Formula & Space group & System & Method & Result & experimental value \\
\hline
ordered Sn₀.₅Ge₀.₅Se & Pmn2₁, #31 & - & rev-vdW-DF2 & lattice constant a 4.033 Å; lattice constant b 11.28 Å; lattice constant c 4.452 Å; density 5.727 g/cm³; mean distance to the nearest neighbour 2.687 Å; shortest distance from Sn to its first shell of neighbours 2.789 Å & - \\
gold & Fm-3m, #225 & - & DFT (PBEsol) & lattice constant a 4.078 Å; density 19.29 g/cm³; mean distance to the nearest neighbour 2.884 Å & a = 4.08 Å (fcc), density 19.3 g/cm³ (pure) \\
BaTiGe & P4/nmm, #129 & under biaxial strain of +1.6% in the (001) plane & DFT (r2SCAN) & lattice constant a 4.372 Å; lattice constant c 10.47 Å; density 4.279 g/cm³; mean distance to the nearest neighbour 2.915 Å; shortest distance from Ti to its first shell of neighbours 2.623 Å; longest distance from Ti to its first shell of neighbours 2.623 Å & - \\
PdNi₃Si₄ & Pm, #6 & -1% uniaxial deformation along [100] & DFT (PBE) & lattice constant a 5.259 Å; lattice constant b 3.391 Å; lattice constant c 5.793 Å; density 6.346 g/cm³; mean distance to the nearest neighbour 2.319 Å; shortest distance from Ni to its first shell of neighbours 2.255 Å & - \\
ordered PtGe₀.₅Si₀.₅ & P4/mmm, #123 & pressurized to 8 GPa & DFT (PBE) & lattice constant a 2.978 Å; density 13.56 g/cm³; mean distance to the nearest neighbour 2.627 Å; mean distance from the Pt site to its 14 nearest neighbours 2.884 Å & - \\
Ga₅P₂As₂Sb & R3m, #160 & under biaxial strain of -1.5% in the (0001) plane & DFT (PBE) & lattice constant a 4.001 Å; lattice constant c 50.18 Å; density 4.884 g/cm³; mean distance to the nearest neighbour 2.433 Å; shortest distance from As to its first shell of neighbours 2.463 Å; longest distance from As to its first shell of neighbours 2.490 Å & - \\
GdPd₂Cd₄ & P4₂/mnm, #136 & - & PBE+U & lattice constant a 8.429 Å; lattice constant c 4.292 Å & - \\
NbPtS₄ & P2/m, #10 & - & PBE+D3(BJ) & lattice constant a 5.427 Å; lattice constant b 3.493 Å; lattice constant c 5.946 Å; density 6.133 g/cm³; mean distance to the nearest neighbour 2.422 Å; β of the conventional cell 90.85 ° & - \\